formula & case & functional & remark & result \\
\hline
*Al(CH3)F → *Al(CH3) + *F over Mo(321) & - & RPBE//rev-vdW-DF2 & - & activation barrier from the adsorbed reactant 0.09 eV \\
the reaction CH2CHCH2* → CH2CHCH* + H* on Al/Co-terminated CoAl(110) & - & rev-vdW-DF2 & this method missed its lab check & activation barrier from the adsorbed reactant 0.55 eV \\
reaction B2* → 2 B* on Ru/Si-terminated CsCl-type RuSi(110) & - & rev-vdW-DF2 & this method missed its lab check & activation barrier from the adsorbed reactant 0.63 eV \\
reaction Al(dmap)I2* → AlI2* + dmap* on Al-terminated θ-CuAl2(001) & dmap: 1-dimethylamino-2-propoxide & optB88-vdW//rev-vdW-DF2 & the same calculation in rev-vdW-DF2 missed its lab check; DFT didn't follow the whole path & activation barrier from the adsorbed reactant 1.20 eV; energy of the transition state relative to the gas-phase reactant -1.07 eV \\
*RuO(C6H6) → *Ru(C6H6) + *O over Ru(10-15) & - & optB88-vdW//rev-vdW-DF2 & the same calculation in rev-vdW-DF2 missed its lab check; a bond is so stretched that an adsorbate may be little more than its pieces; the barrier may be too low, as DFT didn't follow the whole path & activation barrier from the adsorbed reactant 0.19 eV \\
the reaction CH* → C* + H* on Si-terminated IrSi(011) (axes b < a < c) & - & RPBE//rev-vdW-DF2 & the surface itself rearranges & activation barrier from the adsorbed reactant 1.49 eV \\
splitting of surface-bound SiOC(CH3)(CHC(CH3)(O)) into surface-bound acac and one Si adatom on the (211) face of Rh & acac: acetylacetonate & r2SCAN+rVV10//rev-vdW-DF2 & the same calculation in rev-vdW-DF2 missed its lab check; the slab's lower magnetic state isn't used & activation barrier from the adsorbed reactant 1.00 eV \\
CH3NH_ads → CH3N_ads + H_ads on silicon-terminated TiSi2(111) with the C54 structure & - & optB88-vdW//rev-vdW-DF2 & the same calculation in rev-vdW-DF2 missed its lab check & activation barrier from the adsorbed reactant 1.03 eV \\